DFT results

| formula | symmetry | theory | result |
|---|---|---|---|
| UNTe | P4/nmm | r²SCAN | unscreened Drude plasma energy 1.51 eV; ħω of the lowest plasmon 7.62 eV; solar absorptance at zero transmittance 57 %; daylight transmission at 10 nm thickness 29 %; avg. Im ε_inter for λ from 800 to 2500 nm 13 |
| Ti3Mo2Zn intermetallic | Cmmm | r²SCAN | unscreened Drude plasma energy 4.71 eV; smallest principal value of unscreened ħω_p 3.97 eV; ħω of the lowest plasmon 15.25 eV; solar absorptance at zero transmittance 38 %; daylight transmission at 10 nm thickness 16 %; energy width ΔE of the hyperbolic window 0.00 eV |
| Sr2RhIrSn4 intermetallic | Amm2 | r²SCAN | unscreened Drude plasma energy 4.11 eV; smallest principal value of unscreened ħω_p 3.37 eV; ħω of the lowest plasmon 13.05 eV; solar absorptance at zero transmittance 47 %; daylight transmission at 10 nm thickness 38 %; energy width ΔE of the hyperbolic window 0.00 eV |
| Mg2NiPt intermetallic | Fm-3m | r²SCAN | unscreened Drude plasma energy 4.56 eV; ħω of the lowest plasmon 14.98 eV; −ε′/ε″ (633 nm) 0.76; solar absorptance at zero transmittance 30 %; daylight transmission at 10 nm thickness 30 %; avg. Im ε_inter for λ from 800 to 2500 nm 58 |
| BaCa2Pd9 intermetallic | R-3m | r²SCAN | unscreened Drude plasma energy 2.89 eV; smallest principal value of unscreened ħω_p 2.16 eV; ħω of the lowest plasmon 8.59 eV; −ε′/ε″ (633 nm) 0.16; solar absorptance at zero transmittance 41 %; daylight transmission at 10 nm thickness 25 % |
| MgNiZn2 intermetallic | I4/mmm | r²SCAN | unscreened Drude plasma energy 6.13 eV; smallest principal value of unscreened ħω_p 4.54 eV; ħω of the lowest plasmon 13.75 eV; solar absorptance at zero transmittance 37 %; daylight transmission at 10 nm thickness 15 %; energy width ΔE of the hyperbolic window 0.07 eV |
| Nb3Pd2Cu intermetallic | P4/mmm | r²SCAN | unscreened Drude plasma energy 5.93 eV; smallest principal value of unscreened ħω_p 4.94 eV; ħω of the lowest plasmon 12.85 eV; −ε′/ε″ (633 nm) 0.69; solar absorptance at zero transmittance 32 %; daylight transmission at 10 nm thickness 25 % |
| Co2WAl intermetallic | P4/mmm | r²SCAN | unscreened Drude plasma energy 4.60 eV; smallest principal value of unscreened ħω_p 3.83 eV; ħω of the lowest plasmon 21.79 eV; solar absorptance at zero transmittance 44 %; daylight transmission at 10 nm thickness 22 %; energy width ΔE of the hyperbolic window 0.00 eV |